{"formula": "monoclinic Pu₂PaLi₃Se₆", "sg": "C2/m", "xc": "r2SCAN meta-GGA", "6d-projected local density of states at the Fermi level per eV per protactinium atom": 0.32, "5f-projected local density of states at the Fermi level per eV per protactinium atom": 0.72, "6d-projected local density of states at the Fermi level per eV per plutonium atom": 0.18, "5f-projected local density of states at the Fermi level per eV per plutonium atom": 3.34, "4p-projected local density of states at the Fermi level per eV per selenium atom": 0.029}
{"formula": "hexagonal Tl₂₇Rb₁₄Cs", "sg": "P-62m", "xc": "r2SCAN meta-GGA", "6s-projected local density of states at the Fermi level per eV per thallium atom": 0.062, "6p-projected local density of states at the Fermi level per eV per thallium atom": 0.48}
{"formula": "hexagonal PtIr₂Mg₃La₃", "sg": "P-62m", "xc": "r2SCAN meta-GGA", "5d-projected local density of states at the Fermi level per eV per lanthanum atom": 0.75, "4f-projected local density of states at the Fermi level per eV per lanthanum atom": 0.072, "5d-projected local density of states at the Fermi level per eV per iridium atom": 0.23, "5d-projected local density of states at the Fermi level per eV per platinum atom": 0.10}
{"formula": "tetragonal AuMg₄", "sg": "I4/m", "xc": "r2SCAN meta-GGA", "5d-projected local density of states at the Fermi level per eV per gold atom": 0.046}
{"formula": "La2RhIn6Sn2", "sg": "P4/mmm", "xc": "r2SCAN meta-GGA", "5p-projected local density of states at the Fermi level per eV per tin atom": 0.35}
{"formula": "trigonal AuMg₃", "sg": "P-3c1", "xc": "r2SCAN meta-GGA", "5d-projected local density of states at the Fermi level per eV per gold atom": 0.026}
{"formula": "orthorhombic AlFeB", "sg": "Pmma", "xc": "r2SCAN meta-GGA", "3d-projected local density of states at the Fermi level per eV per iron atom": 0.69, "3p-projected local density of states at the Fermi level per eV per aluminum atom": 0.062, "2p-projected local density of states at the Fermi level per eV per boron atom": 0.15}
{"formula": "tetragonal Re₄SmSi₂", "sg": "P4₂/mnm", "xc": "r2SCAN meta-GGA", "5d-projected local density of states at the Fermi level per eV per samarium atom": 0.45, "5d-projected local density of states at the Fermi level per eV per rhenium atom": 0.60, "3p-projected local density of states at the Fermi level per eV per silicon atom": 0.15}
{"formula": "orthorhombic Al₄AgPdSr₂", "sg": "Amm2", "xc": "r2SCAN meta-GGA", "4d-projected local density of states at the Fermi level per eV per strontium atom": 0.48, "4d-projected local density of states at the Fermi level per eV per palladium atom": 0.14, "4d-projected local density of states at the Fermi level per eV per silver atom": 0.053, "3p-projected local density of states at the Fermi level per eV per aluminum atom": 0.42}
{"formula": "rhombohedral NbSrO₃", "sg": "R-3c", "xc": "r2SCAN meta-GGA", "4d-projected local density of states at the Fermi level per eV per strontium atom": 0.043, "4d-projected local density of states at the Fermi level per eV per niobium atom": 1.01, "2p-projected local density of states at the Fermi level per eV per oxygen atom": 0.056}
{"formula": "cubic U₃Si", "xc": "r2SCAN meta-GGA", "6d-projected local density of states at the Fermi level per eV per uranium atom": 0.36, "5f-projected local density of states at the Fermi level per eV per uranium atom": 1.76, "3p-projected local density of states at the Fermi level per eV per silicon atom": 0.12}
{"formula": "orthorhombic Sn₃Pt₂NiYGd₂", "sg": "Amm2", "xc": "r2SCAN meta-GGA", "5p-projected local density of states at the Fermi level per eV per tin atom": 0.16}
{"formula": "Sc2Ir6C", "sg": "Fm-3m", "xc": "r2SCAN meta-GGA", "3d-projected local density of states at the Fermi level per eV per scandium atom": 0.12, "5d-projected local density of states at the Fermi level per eV per iridium atom": 0.36, "2p-projected local density of states at the Fermi level per eV per carbon atom": 0.078}
{"formula": "tetragonal GaCo₅Ti₄", "sg": "P4/mmm", "xc": "r2SCAN meta-GGA", "3d-projected local density of states at the Fermi level per eV per titanium atom": 0.66, "3d-projected local density of states at the Fermi level per eV per cobalt atom": 0.23, "4s-projected local density of states at the Fermi level per eV per gallium atom": 0.029, "4p-projected local density of states at the Fermi level per eV per gallium atom": 0.21}
{"formula": "cubic Ga₁₆Co₇Hf₆", "sg": "Fm-3m", "xc": "r2SCAN meta-GGA", "5d-projected local density of states at the Fermi level per eV per hafnium atom": 0.81, "3d-projected local density of states at the Fermi level per eV per cobalt atom": 1.21, "4s-projected local density of states at the Fermi level per eV per gallium atom": 0.032, "4p-projected local density of states at the Fermi level per eV per gallium atom": 0.19}
{"formula": "rhombohedral Au₂AgPdCa₄", "sg": "R-3m", "xc": "r2SCAN meta-GGA", "3d-projected local density of states at the Fermi level per eV per calcium atom": 0.75, "4d-projected local density of states at the Fermi level per eV per palladium atom": 0.11, "4d-projected local density of states at the Fermi level per eV per silver atom": 0.026, "5d-projected local density of states at the Fermi level per eV per gold atom": 0.044}